First-principles data

## chalcopyrite copper gallium ditelluride, gap: HSE06, wavelength: 420, period: 116, width: 35, height: 172
r2SCAN with the gap of HSE06, with independent particles results
film's refractive index n at 420 nm: 3.25
film's extinction coefficient k at 420 nm: 1.37